Calculated properties

We ran r2SCAN on a Zn atom (bonded to 4 O; 3.82 Å from the defect) at an O vacancy (charge +2; the missing O was bonded to 1 In, 1 Ga and 2 Zn; nearest metals Zn at 1.9 Å, Ga at 2.4 Å, Zn at 2.5 Å, In at 2.6 Å and Ga at 3.4 Å) in amorphous InGaZnO4 (remark: such values missed their lab check; a learned potential made the glass; includes a lasting rearrangement of the glass) and found that its quadrupole coupling C_Q of ⁶⁷Zn is -14.2 MHz and its field-gradient asymmetry η is 0.72.